Simulation summary

We ran HISS+SOC on Ba3GeO (space group Imma) and found that its mean electron mass is 0.17 m_e.
We ran WC on MgZnSe2 (space group P3m1) and found that its mean electron mass is 0.13 m_e.
We ran r2SCAN on K4AuI2Cl (space group P2/m) and found that its mean electron mass is 0.68 m_e.
When GeBi2Se4 (space group R-3m) is calculated with rVV10, the mean electron mass is 0.14 m_e.
We ran GLLB-SC on SrCa2N2 (space group P-3m1) and found that its mean electron mass is 0.30 m_e.
When SbSeS (space group Cm) is calculated with LDA, the mean electron mass is 0.22 m_e.
When Rb5LiO6 (space group Imm2) is calculated with vdW-DF2, the mean electron mass is 0.71 m_e.
We ran PBEsol on K2LiAs (space group R3m) (remark: doubtful: the gap is so narrow that the bands may be inverted) and found that its mean electron mass is 0.09 m_e.
When Au3VTe4 (space group P-43m) is calculated with AK13 (remark: doubtful), the mean electron mass is 1.51 m_e.
When AgCuZnSiTe2Se2 (space group P1) is calculated with HISS, the mean electron mass is 0.16 m_e.
We ran HSE06 on Mg4VO5 (space group I4/m) (remark: not the ground state) and found that its mean electron mass is 0.36 m_e.
We ran MS-B86bl on NaInZrF6 (space group P312) and found that its mean electron mass is 1.33 m_e.
When ZnSc2SnN4 (space group I-4) is calculated with HISS, the mean electron mass is 0.52 m_e.
We ran HLE17 on RbSrBi (space group P4/nmm) and found that its mean electron mass is 0.22 m_e.
We ran HSE06 on Pb2ZnSSe2 (space group Imm2) (remark: doubtful: the gap is so narrow that the bands may be inverted) and found that its mean electron mass is 0.22 m_e.
When BaSrWMoO8 (space group I-4) is calculated with MGGAC (remark: doubtful), the mean electron mass is 2.73 m_e.
When Cs2CdSnCl6 (space group Fm-3m) is calculated with PBEsol, the mean electron mass is 0.31 m_e.
We ran PBEsol on BiScO2S (space group P4mm) and found that its mean electron mass is 0.31 m_e.
We ran SCAN+rVV10 on YAgO2 (space group C2/m) and found that its mean electron mass is 0.62 m_e.
We ran HSE06 on AgSbSe (space group Pnma) and found that its mean electron mass is 0.07 m_e.
We ran TASK on NaSr2SbO (space group P4/mmm) and found that its mean electron mass is 0.25 m_e.
When LiNa2BiBr6 (space group R3) is calculated with r2SCAN+D3(BJ)-ATM, the mean electron mass is 1.07 m_e.
When Na2MgHfTe4 (space group P2/m) is calculated with HISS (remark: doubtful), the mean electron mass is 0.39 m_e.
When GaAsO3 (space group R3m) is calculated with r2SCAN+D3(BJ)-ATM, the mean electron mass is 0.38 m_e.
When LiZn2GaS4 (space group I-42m) is calculated with PBEsol, the mean electron mass is 0.22 m_e.
We ran LDA on CsRbHfBr6 (space group I-4) (remark: doubtful) and found that its mean electron mass is 1.32 m_e.
When SrCu2O4 (space group I4_1/a) is calculated with r2SCAN, the mean electron mass is 6.12 m_e.
We ran r2SCAN on Rb2LaBiSe4 (space group P2/m) (remark: doubtful) and found that its mean electron mass is 0.36 m_e.
When Sc2Te3 (space group P21/m) is calculated with SCAN+rVV10, the mean electron mass is 0.59 m_e.
When CsKRb2Na4Te4 (space group I4mm) is calculated with r2SCAN, the mean electron mass is 0.25 m_e.
We ran TASK on Cd3MgSTe3 (space group P3m1) and found that its mean electron mass is 0.24 m_e.
When NaRbBi2Se4 (space group C2) is calculated with r2SCAN+D3(BJ)-ATM, the mean electron mass is 0.40 m_e.